Simulation summary

| Compound | Symmetry | System | Theory | Remark | Result | experimental value |
|---|---|---|---|---|---|---|
| monoclinic In3BAl2N6 | Cm | - | GGA-PBEsol | - | calculated smallest direct gap 0.822 eV | - |
| ZrGeO4 | P4/nbm | - | LAK | doubtful | hole mass (harmonic mean over directions) 2.297 m_e | - |
| cubic Fe | Fm-3m | - | r²SCAN | doubtful | elastic constant C44 266.8 GPa; Poisson's ratio (Hill average) 0.258; longitudinal speed of sound in a polycrystal 7.736 km/s; transverse speed of sound in a polycrystal 4.421 km/s; elastic Debye temperature 680.5 K | Fe (Im-3m): Poisson's ratio 0.293 (293 K), longitudinal speed of sound 6 km/s, transverse speed of sound 3224 m/s, or 3.224 km/s (293 K), Debye temperature 477 K (calorimetric, limit T to 0 K) |
| tetragonal ordered Ta0.5Nb0.5C | P4/mmm | +2% biaxial strain in the (110) plane | GGA-PBEsol | - | density of states within about 0.2 eV of the Fermi level 0.344 states/eV per atom; mean Fermi velocity 8.415 10⁵ m/s; energy relative to the unstrained cell 20.59 meV/atom; mean in-plane stress, positive in tension 14.28 GPa | - |